Computed values

Compound	Space group	Case	Functional	Vacancy-induced change in total magnetic moment [μB]
OsIrSbTeSeS	#7	neutral Te vacancy	r²SCAN	0.00